Computed values

Task: estimate the rev-vdW-DF2//r²SCAN+rVV10 result for AlMe2Cl adsorbed on GaN(0001), with three Cl for every four top Ga atoms (undissociated, 0.95 molecules/nm²) (remark: not checked against measurements; the slab has an unscreened polarization field; at best metastable, as a reacted form is lower in r2SCAN+rVV10; a bond of the surface opens).
Answer: adsorption energy (against half a free [AlMe2Cl]2 molecule) 0.22 eV

Task: estimate the B2GP-PLYP-D3(BJ)//ωB97X-D3(BJ) result for the gas-phase dissociative electron attachment e⁻ + TiCpF3 → TiCpF2⁻ + F (remark: not checked against measurements; a ground state's spin is unsure).
Answer: thermochemical threshold energy at 0 K 4.89 eV

Q: What does optB88-vdW//rev-vdW-DF2 give for the bond scission of adsorbed CH3CHC(O)CHCHCHCH that gives CH3CHC(O)CHCHCHC* and H* on iridium (111) (remark: not checked against measurements)?
A: The reaction energy (each species adsorbed separately) is 0.05 eV.

Task: estimate the RPBE at r²SCAN's lattice result for O_i in m-ZrO2 (charge +2, C1 symmetry, local vibrational mode: the only one) (remark: its lab check passed, but had no case like this; may lie within the host's longitudinal optical band).
Answer: harmonic wavenumber 788 cm-1

Task: estimate the optB86b-vdW on r²SCAN geometries result for Ti vacancy migration in cubic RuTi [Pm-3m] (matrix self-diffusion) (remark: not checked against measurements; activation energies built on it missed their lab check).
Answer: migration barrier (in all three dimensions) 2.57 eV

Q: What does transition-state theory on ωB97M-V//r²SCAN+rVV10 give for the reaction N-H* + RuCp2 → N-Ru(C5H5)* + CpH (RuCp2 = bis(cyclopentadienyl)ruthenium) at a full inhibitor layer of acetic acid (bound by AcOH + NH2* → C2H3O2* + NH3; 4.3 per nm²) on amorphous Si3N4 film surface with NH2 and NH site densities of 4.3 and 4.3 nm⁻², respectively (lateral cell area 1.16 nm², under 10 Pa of gas) (remark: not checked against measurements; its edge-sharing tetrahedra may be unusually reactive; one patch of a glass that a learned potential made; the slab has a lower form; with estimated vibrations)?
A: The log10 of the net rate per site in s⁻¹, ignoring competing reactions (150 °C) is -32.9, the log10 of the net rate per site in s⁻¹, ignoring competing reactions (250 °C) is -26.8 and the log10 of the net rate per site in s⁻¹, ignoring competing reactions (350 °C) is -22.5.

Task: estimate the ωB97M-V/SMD//B3LYP-D4 with no outer waters result for the aqueous conversion of [Zn(C3H10N2)(H2O)4]²⁺ (octahedral, singlet, ligand bound by 2 amine N) to [Zn(C3H10N2)(H2O)2]²⁺ (tetrahedral, singlet, ligand bound by 2 amine N) (balanced by liquid water; ligand, in any protonation state: 1,3-diaminopropane) (remark: not checked against measurements).
Answer: standard Gibbs energy change at 25 °C 6.3 kJ/mol

Q: What does transition-state theory on rev-vdW-DF2//r²SCAN+rVV10 give for trimethylamine adsorbed on pristine W(110) (slab cell with a surface area of 1.13 nm²) (remark: this method missed its lab check on desorption)?
A: The Arrhenius activation energy of molecular desorption (250 °C) is 1.12 eV, the log10 of the rate constant of molecular desorption in s⁻¹ (150 °C) is 3.6, the log10 of the rate constant of molecular desorption in s⁻¹ (250 °C) is 6.2, the log10 of the rate constant of molecular desorption in s⁻¹ (350 °C) is 7.9 and the log10 of the rate constant of molecular desorption in s⁻¹ (450 °C) is 9.1.

Q: What does optB88-vdW//rev-vdW-DF2 give for Al(CH3O)Cl adsorbed on Al-terminated Al3Ta(110) (remark: the same calculation in rev-vdW-DF2 missed its lab check)?
A: The formation energy (against Al(s), CH4(g), H2O(g), HCl(g) and H2(g)) is -2.51 eV.

Q: What does LAK on r²SCAN geometries give for an O atom (bonded to 2 In and 1 Ga; to 2 In, 1 Ga and 1 Zn without the defect; 2.70 Å from the defect) at an O vacancy holding two H (charge 0; as two H on metals; the missing O was bonded to 2 Ga and 1 Zn; nearest metals Ga at 1.9 Å, Zn at 1.9 Å, Ga at 2.2 Å, Ga at 2.8 Å and In at 3.6 Å) in amorphous In-Ga-Zn-O (In:Ga:Zn = 2:1:1) (remark: such values missed their lab check; a learned potential made the glass; includes a lasting rearrangement of the glass)?
A: The quadrupole coupling C_Q of ¹⁷O is 4.55 MHz.

Task: estimate the scalar-relativistic Hartree-Fock result for an isolated system of one neutral lithium atom and one neutral cobalt atom (state: lowest found, energy reference: free atoms) (remark: not checked against measurements).
Answer: interaction energy (0.3 Å apart) 710.6 eV, interaction energy (0.35 Å apart) 479.9 eV, interaction energy (0.4 Å apart) 337.3 eV, interaction energy (0.45 Å apart) 245.6 eV, interaction energy (0.5 Å apart) 184.0 eV and interaction energy (0.6 Å apart) 108.6 eV

Task: estimate the r²SCAN result for (N2)_i in amorphous In–Ga–Zn–O (In:Ga:Zn = 10:1:1) (Fermi level at the CBM, referenced to gas-phase N2) (remark: a learned potential made the glass; not checked against measurements; without dispersion).
Answer: standard deviation over sites beside voids of the formation energy (charge 0) 0.44 eV

Q: What does HSE06 on r²SCAN geometries give for an In atom (bonded to 4 O and 1 H; to 5 O without the defect; 2.32 Å from the defect) at interstitial H (charge -1; as H on metal; nearest metals In at 2.0 Å, In at 2.0 Å, In at 2.3 Å, Zn at 3.0 Å and Zn at 3.0 Å) in amorphous In-Ga-Zn-O (In:Ga:Zn = 4:2:3) (remark: such values missed their lab check, which had only other elements; a learned potential made the glass; usually not the lowest form at this charge; includes a lasting rearrangement of the glass)?
A: The quadrupole coupling C_Q of ¹¹⁵In is 233 MHz.

Task: estimate the r²SCAN on HSE06 geometries result for V_O in θ-Al2O3 [C2/m] (charge +1, spin 1/2, on the O site with 3 Al at a mean 1.83 Å, about Cs symmetry, nucleus: O with 3 Al at 1.75 to 1.89 Å, 3.18 Å from the atom with the most spin, mean of 2 alike) (remark: this charge is never the stable one).
Answer: quadrupole coupling eQVzz/h of ¹⁷O 2.56 MHz and net spin on the atom (in its Voronoi cell) 0.026 electrons

Task: estimate the GGA-PBEsol result for zinc blende GaN with Ca on 25% of the cation sites and Ti on 25% of the cation sites (stress-free, one quasi-random Ga24Ca12Ti12N48 cell) (remark: not checked against measurements).
Answer: lattice constant a 4.694 Å

Q: What does r²SCAN+rVV10 give for a Pca2_1 Hf0.5Zr0.5O2(001) ferroelectric capacitor with IrAl(110) top and bottom electrodes in short circuit (8 cation planes thick, ordered alloy, CsCl-type IrAl strained to fit the film, abrupt single-domain model, polarization counted from cubic fluorite, polarized from bottom to top, with one O moved from the film's outermost layer into the electrode at the bottom interface, one per 79 Å², neutral cell, planes counted from the interface that the polarization points away from) (remark: not checked against measurements)?
A: The mean cation Bader charge in cation plane 1 is 2.50 e, the mean cation Bader charge in cation plane 2 is 2.67 e, the mean cation Bader charge in cation plane 3 is 2.67 e, the mean cation Bader charge in cation plane 4 is 2.67 e, the mean cation Bader charge in cation plane 5 is 2.67 e and the mean cation Bader charge in cation plane 6 is 2.67 e.

Task: estimate the r²SCAN-D4//PBE0-D3(BJ) result for the gas-phase reaction InBr3(NH3) → InBr3 + NH3 (remark: this method missed its lab check).
Answer: bond dissociation enthalpy at 298 K 112.3 kJ/mol

Task: estimate the r²SCAN result for an O atom (bonded to 1 In, 1 Ga and 1 Zn; to 1 In, 1 Ga and 2 Zn without the defect; 2.38 Å from the defect) at an O vacancy (charge +2; the missing O was bonded to 2 In and 2 Zn; nearest metals Zn at 2.2 Å, In at 2.3 Å, In at 2.4 Å, Zn at 2.5 Å and Zn at 3.4 Å) in InGaZnO4 with an amorphous structure (remark: such values missed their lab check; a learned potential made the glass).
Answer: quadrupole coupling C_Q of ¹⁷O 5.35 MHz and field-gradient asymmetry η 0.29

Q: What does PBE0-D3(BJ)//ωB97X-D3(BJ) give for the gas-phase dissociative electron attachment e⁻ + As(CF3)2 → As(CF3)⁻ + CF3 (remark: not checked against measurements)?
A: The thermochemical threshold energy at 0 K is 0.69 eV.

Task: estimate the ωB97M-V/SMD//B3LYP-D4 result for the aqueous cleavage of the Si-O bond of SiF3-OSO2OH (a cluster model of SiO2 in sulfuric acid) by HF (3 further explicit waters, etchant at 1 mol/L, associative path) (remark: this method missed its lab check).
Answer: gas-phase electronic part of the Gibbs energy barrier at 25 °C 48.4 kJ/mol, continuum solvation part of the Gibbs energy barrier at 25 °C -37.2 kJ/mol, zero-point part of the Gibbs energy barrier at 25 °C 3.0 kJ/mol, thermal enthalpy part of the Gibbs energy barrier at 25 °C -4.3 kJ/mol and entropic (-TΔS) part of the Gibbs energy barrier at 25 °C 9.4 kJ/mol

Task: estimate the RPBE//r²SCAN+rVV10 result for the reaction 1/2 O2(g) → O(surface) on Si0.5Ge0.5(100)-(2×1), with one H on each dimer atom, after adsorbing 0.8 O per nm² (1.23 nm² cell) (remark: r2SCAN+rVV10 missed its lab check on metals; a rebuilt layer, which a real surface needn't reach; one random arrangement of the alloy).
Answer: mean reaction energy (from zero up to this coverage) -2.97 eV

Task: estimate the RPBE//r²SCAN+rVV10 result for the reaction Cl* + H* → HCl(g) (recombinative desorption) at the two atoms of one dimer (Si-Cl and Si-H) on 2×1-reconstructed Si(001), otherwise H-terminated (lateral cell area of 2.36 nm²) (remark: r2SCAN+rVV10 missed its lab check on barriers; no saddle was found).
Answer: activation barrier 2.50 eV

Q: What does r²SCAN give for cubic NaAu2 [Fd-3m] (relaxed using the r2SCAN functional)?
A: The ballistic conductance per area (across the (001) plane) is 0.495 ×10¹⁵ S/m², the ballistic conductance per area (across the (110) plane) is 0.494 ×10¹⁵ S/m² and the ballistic conductance per area (across the (111) plane) is 0.468 ×10¹⁵ S/m².

Task: estimate the transition-state theory on HSE06-D3(BJ)//r²SCAN+rVV10 result for the reaction O-H* + MoCl5 → O-MoCl4* + HCl at a full inhibitor layer of (dimethylamino)trimethylsilane (bound by SiMe3(NMe2) + H* → SiC3H9* + C2H7N; 0.7 per nm²) on methylated amorphous SiO2 as a model for SiOCH, with 2.8 Si–CH3 nm⁻² and 1.4 OH nm⁻² (lateral cell area 1.45 nm², under 10 Pa of gas) (remark: not checked against measurements; one patch of a glass that a learned potential made; the slab may have a lower form; with estimated vibrations).
Answer: log10 of the rate constant of the reaction from the adsorbed state in s⁻¹ (400 °C) -4.9

Task: estimate the ωB97M-V/SMD//B3LYP-D4 with no outer waters result for [Zr(H2O)8]⁴⁺(aq) (tetragonal antiprism in the singlet state).
Answer: lowest Wiberg bond order from Zr to water 0.42 and highest Wiberg bond order from Zr to water 0.43

Task: estimate the r²SCAN+rVV10 result for the reaction Si-O + H2O → Si-OH + H-O of one molecule with one Si-O bond in PSG with a 1:8 P:Si atomic ratio (modeled as Si32P4O74) (for cleavage of one 1.65 Å bond chosen for its low final-state energy, with attack on Si bound to 4 O and the leaving-group O joining 1 P and 1 Si at 130°) (remark: this method missed its lab check on reaction energies; the glass is a bond-switching model).
Answer: free energy of reaction (each gas at 1 bar, 25 °C) -0.30 eV, free energy of reaction (each gas at 1 bar, 400 °C) 0.35 eV and free energy of reaction (each gas at 1 bar, 900 °C) 1.17 eV

Q: What does ωB97M-V/SMD//B3LYP-D4 give for the third transition state in the aqueous cleavage of the Si-N bond of Si(OH)3-N(SiH3)2 (a cluster model of silicon nitride) by H2PO4⁻ (3 further explicit waters, etchant at 1 mol/L, associative path; at this point: Si-N breaks)?
A: The Si-N Wiberg bond order (bond to the leaving group) is 0.20, the intrinsic atomic orbital charge on the central Si is 1.88 e and the intrinsic atomic orbital charge on the leaving N is -1.14 e.

Task: estimate the GGA-PBEsol result for monoclinic (P21/c) ZrO2 with Nb on 12.5% of the cation sites and compensating vacancies on 3.12% of the cation sites (stress-free, one quasi-random Zr27Nb4O64 cell) (remark: not checked against measurements).
Answer: mean optical permittivity 5.45

Task: estimate the transition-state theory on HSE06-D3(BJ)//r²SCAN+rVV10 result for the reaction HfCl4 → HfCl3* + Cl* (dissociative adsorption) on bare (101) surface of anatase TiO2 (lateral cell area of 1.16 nm²) (remark: r2SCAN+rVV10 missed its lab check on barriers; a higher saddle may lie on the way).
Answer: log10 of the rate constant of crossing the barrier in s⁻¹ (from the adsorbed state, 100 °C) -0.2, log10 of the rate constant of crossing the barrier in s⁻¹ (from the adsorbed state, 200 °C) 2.7, log10 of the rate constant of crossing the barrier in s⁻¹ (from the adsorbed state, 300 °C) 4.6 and log10 of the rate constant of crossing the barrier in s⁻¹ (from the adsorbed state, 400 °C) 6.0

Q: What does r²SCAN give for Ge [Fd-3m] (in shear on (111) along [-1-12], other stresses relaxed) (remark: on a k-mesh that may miss the band edges)?
A: The calculated band gap (at 17.5% shear strain) is 0.00 eV and the calculated band gap (at 21% shear strain) is 0.00 eV.

Task: estimate the HSE06 on r²SCAN geometries result for an O atom (bonded to 1 In and 2 Ga; 3.58 Å from the defect) at interstitial H (charge +1; as a hydroxyl; nearest metals Ga at 2.4 Å, Ga at 2.5 Å, Ga at 2.6 Å, Ga at 2.6 Å and In at 2.7 Å) in amorphous In-Ga-Zn-O (In:Ga:Zn = 1:4:1) (remark: such values missed their lab check; a learned potential made the glass).
Answer: quadrupole coupling C_Q of ¹⁷O 3.74 MHz

Task: estimate the r²SCAN result for an O atom (neighbours Ga at 1.86 Å (which has 4 O), Ga at 1.88 Å (4 O), Ga at 1.92 Å (2 O); 2.72 Å from the defect) at an O vacancy holding one H (charge 0; as H on metal; the missing O was bonded to 2 Ga; nearest metals Ga at 1.2 Å, Ga at 2.2 Å, Ga at 3.2 Å, Ga at 3.5 Å and Ga at 3.5 Å) in Ga2O3 with an amorphous structure (remark: not checked against measurements; a learned potential made the glass; this form is never the stable one in HSE06).
Answer: isotropic ¹⁷O hyperfine coupling -52.9 MHz, principal ¹⁷O hyperfine value (smallest in size) -47.5 MHz, principal ¹⁷O hyperfine value (middle in size) -47.8 MHz and principal ¹⁷O hyperfine value (largest in size) -63.2 MHz